| crystal | space group | system | functional | remark | E_seg per W atom (bulk → relaxed cleavage surface, negative values weaken cohesion) [eV] | relative change in relaxed cleavage energy compared with the pristine crystal [%] |
|---|---|---|---|---|---|---|
| cubic aluminum | Fm-3m | (111) cleavage through a layer of substitutional W on Al sites, 3.63 W per nm² or 1 per 4 primitive cells of the plane, neutral cell, cut between atomic planes 2.30 Å apart | r²SCAN+rVV10 on r²SCAN geometries | the same calculation in r2SCAN missed its lab check | 0.61 | 16.0 |